According to transition-state theory on r²SCAN+rVV10, the reaction O-H* + Si2Cl6 → O-Si(SiCl3)Cl2* + HCl on a-SiO₂ with an OH site density of 4.1 sites/nm² (1.45 nm² slab cell, gas phase at 10 Pa) (remark: this method missed its lab check on sticking probabilities; one patch of a glass that a learned potential made; the saddle may be that of another motion; the slab has a lower form) has an Arrhenius activation energy Ea with the adsorbed state as initial state, T = 250 °C of 0.76 eV, a log10 of the pre-exponential factor for the reaction from the adsorbed state in s⁻¹ at 250 °C of 11.4, a log k (base 10, k in s⁻¹) for the surface reaction from the adsorbed state at 250 °C of 4.0, a log kb (base 10, backward reaction, s⁻¹) at 250 °C of 1.5 and a log10 γ (γ = reaction probability per collision) at 250 °C of -6.6.
According to transition-state theory on HSE06-D3(BJ)//r²SCAN+rVV10, the reaction O-H* + Ti(NMe2)4 → O-Ti(NMe2)3* + HNMe2 (Ti(NMe2)4 = tetrakis(dimethylamido)titanium) on amorphous Al2O3 with 7.2 OH per nm² (1.11 nm² cell, gas at 10 Pa) (remark: r2SCAN+rVV10 missed its lab check on sticking probabilities; one patch of a glass that a learned potential made; other bonds change too; the slab has a lower form) has an Arrhenius activation energy Ea with the adsorbed state as initial state, T = 250 °C of 0.27 eV, a log k (base 10, k in s⁻¹) for the surface reaction from the adsorbed state at 250 °C of 8.9, a log kb (base 10, backward reaction, s⁻¹) at 250 °C of 11.2 and a log10 γ (γ = reaction probability per collision) at 250 °C of -0.3.
According to transition-state theory on r²SCAN+rVV10, the reaction C5H4N* + H2 → pyridine + H* at a full inhibitor layer of pyridine (bound by pyridine → C5H4N* + ½ H2; 4.5 per nm²) on bare TiN(100) (1.78 nm² cell, gas at 10 Pa) (remark: this method missed its lab check on layers' densities and losses) has an Arrhenius activation energy Ea with the adsorbed state as initial state, T = 250 °C of 0.56 eV, a log10 of the pre-exponential factor for the reaction from the adsorbed state in s⁻¹ at 250 °C of 12.2, a log k (base 10, k in s⁻¹) for the surface reaction from the adsorbed state at 250 °C of 6.8, a log kb (base 10, backward reaction, s⁻¹) at 250 °C of 4.7, an Ea,des of the gaseous product at 250 °C (Arrhenius) of 1.18 eV and a log10 of the product desorption prefactor in s⁻¹ (250 °C) of 17.5.
According to transition-state theory on r²SCAN+rVV10, the reaction HfCl4 → HfCl3* + Cl* at a full inhibitor layer of butylphosphonic acid (bound by BuPO3H2 → PC4H10O3* + ½ H2; 5.7 per nm²), less one molecule per cell, on bare Ru(0001) (1.57 nm² cell, gas at 10 Pa) (remark: not checked against measurements; from a constrained structure, not a true saddle; the inhibitors move aside, over an unknown barrier; the reference layer relaxed to a lower form; the top may be a constrained point on the way into the layer; with estimated vibrations) has an Arrhenius activation energy Ea with the adsorbed state as initial state, T = 250 °C of 1.31 eV, a log10 of the pre-exponential factor for the reaction from the adsorbed state in s⁻¹ at 250 °C of 13.0, a log k (base 10, k in s⁻¹) for the surface reaction from the adsorbed state at 250 °C of 0.4, a log kb (base 10, backward reaction, s⁻¹) at 250 °C of -7.3 and a log10 γ (γ = reaction probability per collision) at 250 °C of -13.9.
At the transition-state theory on rev-vdW-DF2//r²SCAN+rVV10 level, the reaction [C5H7O2]* + Mo(C6H6)2 → [C5H7O2]Mo(C6H6)* + C6H6 at a full inhibitor layer of acetylacetone (enol) (bound by Hacac → C5H7O2* + ½ H2; 2.7 per nm²) on clean W(110) (1.48 nm² slab cell, gas phase at 10 Pa) (remark: not checked against measurements; from a constrained structure, not a true saddle; with estimated vibrations) shows an Arrhenius activation energy Ea with the adsorbed state as initial state, T = 250 °C of 1.99 eV and a log k (base 10, k in s⁻¹) for the surface reaction from the adsorbed state at 250 °C of -8.2.
At the transition-state theory on optB88-vdW//r²SCAN+rVV10 level, the reaction HfCp2Cl2 → Hf(C5H5)2Cl* + Cl* (HfCp2Cl2 = dichlorobis(cyclopentadienyl)hafnium) at a full inhibitor layer of acetylacetone (enol) (bound by Hacac → C5H7O2* + ½ H2; 2.7 per nm²), less one molecule per cell, on clean Cu(111) (1.48 nm² slab cell, gas phase at 10 Pa) (remark: not checked against measurements; a lower path may exist; the inhibitors move aside, over an unknown barrier; with estimated vibrations) shows an Arrhenius activation energy Ea with the adsorbed state as initial state, T = 250 °C of 0.81 eV, a log k (base 10, k in s⁻¹) for the surface reaction from the adsorbed state at 250 °C of 4.8, a log kb (base 10, backward reaction, s⁻¹) at 250 °C of 11.7 and a log10 of the site-normalized forward reaction rate in s⁻¹ at 250 °C, treating the reaction as irreversible of 1.5.
According to transition-state theory on r²SCAN+rVV10, the reaction APTES → SiC9H23NO3* (in which the surface's N-Si bond parts; APTES = (3-aminopropyl)triethoxysilane) on a-Si₃N₄ with 4.3 NH₂/nm² and 4.3 NH/nm² (1.16 nm² slab cell, gas phase at 10 Pa) (remark: this method missed its lab check on sticking probabilities; crowded by its periodic images; its edge-sharing tetrahedra may be unusually reactive; one patch of a glass that a learned potential made; the slab has a lower form; with estimated vibrations) has an Arrhenius activation energy Ea with the adsorbed state as initial state, T = 250 °C of 1.50 eV, a log10 of the pre-exponential factor for the reaction from the adsorbed state in s⁻¹ at 250 °C of 14.5, a log k (base 10, k in s⁻¹) for the surface reaction from the adsorbed state at 250 °C of 0.0 and a log10 of the site-normalized forward reaction rate in s⁻¹ at 250 °C, treating the reaction as irreversible of -4.4.
At the transition-state theory on r²SCAN+rVV10 level, the reaction Ru(dmbd)(CO)3 → Ru(dmbd)(CO)2* + CO (Ru(dmbd)(CO)3 = tricarbonyl(2,3-dimethylbutadiene)ruthenium) on wurtzite-structure (B4) CoO(0001) with 5.7 bridging OH per nm², standing in for the native oxide of cobalt (1.40 nm² slab cell, gas phase at 10 Pa) (remark: this method missed its lab check on sticking probabilities; a lower path may exist) shows an Arrhenius activation energy Ea with the adsorbed state as initial state, T = 250 °C of 1.23 eV, a log10 of the pre-exponential factor for the reaction from the adsorbed state in s⁻¹ at 250 °C of 11.8, a log k (base 10, k in s⁻¹) for the surface reaction from the adsorbed state at 250 °C of 0.0, a log kb (base 10, backward reaction, s⁻¹) at 250 °C of 6.4 and a log10 γ (γ = reaction probability per collision) at 250 °C of -11.3.
According to transition-state theory on optB88-vdW//r²SCAN+rVV10, the reaction O-H* + Hf(NMe2)4 → O-Hf(NMe2)3* + HNMe2 (Hf(NMe2)4 = tetrakis(dimethylamido)hafnium) at a full inhibitor layer of 2,2,6,6-tetramethyl-3,5-heptanedione (enol) (bound by Hthd + OH* → C11H19O2* + H2O; 1.7 per nm²) on a-HfO₂ with an OH site density of 6.7 sites/nm² (1.19 nm² slab cell, gas phase at 10 Pa) (remark: not checked against measurements; a surface atom is drawn up, over an unknown barrier; an unconfirmed saddle; one patch of a glass that a learned potential made; with estimated vibrations) has an Arrhenius activation energy Ea with the adsorbed state as initial state, T = 250 °C of 1.86 eV, a log k (base 10, k in s⁻¹) for the surface reaction from the adsorbed state at 250 °C of -8.0, a log kb (base 10, backward reaction, s⁻¹) at 250 °C of 8.8 and a log10 γ (γ = reaction probability per collision) at 250 °C of -19.4.
At the transition-state theory on optB88-vdW//r²SCAN+rVV10 level, the reaction [C6H5N]H* + Mo(NtBu)2(NMe2)2 → [C6H5N]Mo(NtBu)2(NMe2)* + HNMe2 (Mo(NtBu)2(NMe2)2 = bis(tert-butylimido)bis(dimethylamido)molybdenum) at a full inhibitor layer of aniline (bound by aniline → C6H6N* + ½ H2; 2.6 per nm²) on bare Mo(110) (1.54 nm² cell, gas at 10 Pa) (remark: not checked against measurements; from a constrained structure, not a true saddle; with estimated vibrations) shows an Arrhenius activation energy Ea with the adsorbed state as initial state, T = 250 °C of 1.54 eV, a log k (base 10, k in s⁻¹) for the surface reaction from the adsorbed state at 250 °C of -5.3, a log kb (base 10, backward reaction, s⁻¹) at 250 °C of 8.5 and a log10 γ (γ = reaction probability per collision) at 250 °C of -15.7.
At the transition-state theory on optB88-vdW//r²SCAN+rVV10 level, the reaction O-H* + MoO2Cl2 → O-MoO2Cl* + HCl at a full inhibitor layer of butanal (bound by butanal + H* → C4H9O*; 3.0 per nm²), less one molecule per cell, on hydroxylated monoclinic ZrO2(-111), with 4.5 bridging OH per nm² (1.33 nm² cell, gas at 10 Pa) (remark: not checked against measurements; from a constrained structure, not a true saddle; the products lie above the transition state; with estimated vibrations) shows an Arrhenius activation energy Ea with the adsorbed state as initial state, T = 400 °C of 0.87 eV, a log k (base 10, k in s⁻¹) for the surface reaction from the adsorbed state at 400 °C of 6.7 and a log10 γ (γ = reaction probability per collision) at 400 °C of 0.0.